Computed values

compound & symmetry & system & method & remark & result \\
\hline
AgPdAuO$_4$ & Imma, #74 & - & r2SCAN & - & elastic stiffness C44 38.3 GPa; elastic stiffness C55 8.5 GPa; elastic stiffness C66 8.1 GPa \\
Ni$_2$RhSe$_4$ & P-1, #2 & - & r2SCAN & - & Re(ε) at 633 nm 2.2; imaginary part of the dielectric function at 633 nm 19 \\
Ga3UI7 & Cm & - & r²SCAN+U & - & atomic volume 43.8 Å³/atom \\
C$_{12}$H$_{13}$N$_5$O$_5$ & P2$_1$, #4 & - & r²SCAN+rVV10 shifted to the HSE06 gap & - & refractive index along the b axis at 589 nm 1.64; n at 589 nm along the indicatrix axis 23° from the crystallographic c axis 1.90; index of refraction at 51° to the a-axis for a wavelength of 589 nm 2.00 \\
Sc$_2$CuGe$_2$ & C2/m, #12 & - & r2SCAN & - & shortest Cu–Ge bond length 2.37 Å; shortest Sc–Ge bond length 2.77 Å \\
ordered K$_{1.5}$Na$_{0.5}$SO$_3$ & P-3m1, #164 & - & r²SCAN shifted to the HSE06 gap & - & lowest photon energy with direct absorption coefficient α$_{dir}$ ≥ 1 μm⁻¹ 6.39 eV; calculated absorption threshold measured from the band-gap energy 0.20 eV; lowest photon energy with direct absorption coefficient α$_{dir}$ ≥ 10 μm⁻¹ 6.47 eV; α$_{dir}$(589 nm) 0.00 per μm; ideal solar cell efficiency for a 0.5 μm thick absorber with direct absorption only 0.0 % \\
MgRuTaO$_6$ & P4$_2$nm, #102 & - & HSE06 & - & calculated smallest direct gap 2.38 eV \\
LaPt$_2$SbAs & P4/nmm, #129 & - & r2SCAN & - & interband imaginary permittivity ε″ at 3 eV 11; interband imaginary permittivity ε″ at 5 eV 8.1 \\
Cr$_5$S$_8$ & C2/m, #12 & - & r2SCAN & - & elastic stiffness C44 54.8 GPa; elastic stiffness C55 44.9 GPa; elastic stiffness C66 47.7 GPa; elastic stiffness C15 -1.5 GPa; elastic stiffness C25 -1.8 GPa; elastic stiffness C35 7.8 GPa \\
Hf3TiC4 & Pm-3m & - & r2SCAN & - & calculated band gap 0.00 eV \\
Ca$_8$Pd$_3$Au$_2$ & Cmmm, #65 & - & r2SCAN & - & color coordinate L* 86; CIE a* -1; b* 6; C* 6 \\
NdRuSi$_3$ & I4mm, #107 & - & r2SCAN & metallic, and in good metals electrons carry most of the heat & bulk modulus divided by modulus of rigidity 1.92; v$_l$ 5.86 km/s; transverse wave speed c$_T$ 3.25 km/s; average sound velocity 3.62 km/s; T$_{Debye}$ 414 K; minimum lattice thermal conductivity 1.0 W/(m·K) \\
Sc$_3$Au$_2$Sn$_3$ & P-62m, #189 & - & r2SCAN & - & color coordinate L* 78; CIE a* 4; b* 1; C* 5 \\
Zr$_2$Se & P4/nmm, #129 & - & r2SCAN & - & shear modulus μ 46.3 GPa; tensile modulus 119 GPa; negative ratio of transverse to axial strain 0.28; crystal density 6.70 g/cm^3; hydrostatic bulk modulus 87.7 GPa; elastic anisotropy index Aᵁ 1.0 \\
Ba$_4$Sn$_9$Bi$_3$ & P6$_3$/mmc, #194 & 119Sn Mössbauer spectrum & r2SCAN & - & average isomer shift relative to CaSnO$_3$ or SnO$_2$ 2.47 mm/s \\
Sr$_3$Au$_4$Si$_4$ & Immm, #71 & - & r2SCAN & - & mean atoms-in-molecules (AIM) basin volume for Sr 18.6 Å^3; mean atoms-in-molecules (AIM) basin volume for Au 27.1 Å^3; mean atoms-in-molecules (AIM) basin volume for Si 20.1 Å^3 \\